DFT results

Task: estimate the B3LYP-D4/C-PCM with no outer waters result for Pt(OH)5(H2O)⁻ (aq) (S = 0 state in an octahedral environment).
Answer: length of the shortest Pt–OH bond 1.967 Å, longest Pt–OH bond 2.022 Å and Pt–OH2 bond length 2.113 Å